First-principles data

[r2SCAN] Sc5Si2Te2 [Cmce, No. 64]: net magnetization = 0.22 Bohr magnetons per atom
[r2SCAN] CuMn3Sn2S8 [R3m, No. 160]: net magnetization = 0.00 Bohr magnetons per atom
[r2SCAN+rVV10] Rb2Pu3Se6 [C2/m, No. 12]: net magnetization = 1.27 Bohr magnetons per atom
[r2SCAN] AgIrBr2F4 [P-1, No. 2]: net magnetization = 0.00 Bohr magnetons per atom